First-principles data

orthorhombic PdMn<sub>3</sub>B<sub>2</sub> (Fmm2) | r2SCAN-L | mean density of states in a window of roughly ±0.2 eV centred on E<sub>F</sub> 0.725 states/eV per atom | spin polarisation in the vicinity of the Fermi level 11.16 % | largest single-site spin moment (m<sub>max</sub>) 3.022 μ_B
monoclinic Cu<sub>2</sub>InGaO<sub>4</sub> (C2/m) | PET-OMAD-S (machine-learned potential) | polycrystalline shear modulus in the Voigt-Reuss-Hill approximation 43.61 GPa | E<sub>VRH</sub> 118.8 GPa | Voigt-Reuss-Hill Poisson ratio ν<sub>VRH</sub> 0.362 | polycrystalline P-wave velocity 5.633 km s⁻¹ | v<sub>t</sub> (polycrystal) 2.620 km s⁻¹ | θ<sub>D</sub> from elastic constants 380.8 K
B2 ruthenium monoaluminide (Pm-3m), -2.4% [001] uniaxial strain | PBEsol | mean density of states in a window of roughly ±0.2 eV centred on E<sub>F</sub> 0.763 states/eV per atom | avg. Fermi velocity v<sub>F</sub> 5.740 10⁵ m/s | directionally averaged bare plasma frequency 7.967 eV | in-plane Drude plasma frequency 7.924 eV | ω<sub>p</sub> ∥ c 8.052 eV | (ρλ)_avg over directions 5.481 10⁻¹⁶ Ω m²
cubic CrMn<sub>2</sub>Ni (Fm-3m), +1.2% isotropic strain within the (001) plane | PBEsol (remark: doubtful) | lowest zone-centre optic mode frequency (negative when imaginary) 220.5 cm^-1
MnCd3Se4 (P-42m) | PBEsol | polycrystalline shear modulus in the Voigt-Reuss-Hill approximation 14.86 GPa | E<sub>VRH</sub> 40.76 GPa | second-order elastic constant C<sub>11</sub> 64.64 GPa | second-order elastic constant C<sub>12</sub> 47.17 GPa | second-order elastic constant C<sub>13</sub> 47.01 GPa | second-order elastic constant C<sub>33</sub> 64.25 GPa
rhombohedral H<sub>6</sub>S<sub>2</sub>IBr (R3m) | PBEsol+D3(BJ) (remark: doubtful: it relaxed to a cell whose proportions differ from the given one's by over 8%) | V/N 15 Å³ per atom
cubic MgZn<sub>3</sub>Te<sub>4</sub> (P-43m), -1.5% isotropic strain within the (110) plane | r2SCAN | E<sub>strained</sub> − E<sub>unstrained</sub> 3.595 meV/atom | half-trace of the in-plane stress tensor (compression negative) -1.294 GPa
CrB-type YGe (Cmcm), +3.6% shear strain between [010] and [100] | r2SCAN | mean nearest-neighbor separation 2.825 Å | shortest bond length from Ge to its first coordination sphere 2.688 Å | distance from germanium to the furthest atom in its first coordination sphere 3.265 Å
monoclinic Ag<sub>2</sub>CdGeS<sub>2</sub>Te<sub>2</sub> (C2) | r2SCAN | CBM effective mass 0.10 m_0
monoclinic Ti<sub>2</sub>Zr<sub>4</sub>B<sub>3</sub>C (C2) | r2SCAN (remark: without LO-TO splitting) | maximum zone-center phonon frequency (no LO-TO splitting) 594 cm^-1
orthorhombic Pt2ZnB (Imma) | HSE06 | calculated bandgap 0.0 eV
cubic KCdIrH<sub>6</sub> (F-43m) | revTPSS (remark: doubtful) | CBM effective mass 1.21 m_0